[ωB97M-V//ωB97X-D3(BJ)] gas-phase electron-impact dissociative ionization e + BHBr2 → BHBr⁺ + Br + 2e (remark: not checked against measurements): 0 K thermochemical threshold energy = 11.75 eV
[ωB97M-V//ωB97X-D3(BJ)] gas-phase ion-pair formation e⁻ + Ga(allyl)Me → GaMe⁺ + allyl⁻ + e⁻ (remark: not checked against measurements): 0 K thermochemical threshold energy = 8.06 eV
[PBE0-D3(BJ)//ωB97X-D3(BJ)] gas-phase ion-pair formation e⁻ + GeMe2(OMe) → GeMe2⁺ + OCH3⁻ + e⁻ (remark: not checked against measurements): 0 K thermochemical threshold energy = 8.96 eV
[CCSD(T)//ωB97X-D3(BJ)] dissociative (e,2e) reaction of gas-phase NiF2 leading to neutral NiF and the F⁺ ion (remark: not checked against measurements): 0 K thermochemical threshold energy = 22.55 eV
[r2SCAN-D4//ωB97X-D3(BJ)] gas-phase dissociative electron attachment e⁻ + Ga(NEt2) → Ga + NEt2⁻ (remark: not checked against measurements): 0 K thermochemical threshold energy = 2.37 eV
[B2GP-PLYP-D3(BJ)//ωB97X-D3(BJ)] F⁻ + RuOF3⁺ ion-pair channel of gas-phase RuOF4 under electron impact (remark: not checked against measurements): 0 K thermochemical threshold energy = 10.56 eV
[r2SCAN-D4//ωB97X-D3(BJ)] the gas-phase dissociative electron attachment e⁻ + W(CO)4(N2) → W(CO)4⁻ + N2 (remark: not checked against measurements): 0 K thermochemical threshold energy = -0.98 eV
[ωB97M-V//ωB97X-D3(BJ)] e + Te(SiH3) → SiH3+ + Te- + e (ion-pair production, gas phase) (remark: not checked against measurements): 0 K thermochemical threshold energy = 8.75 eV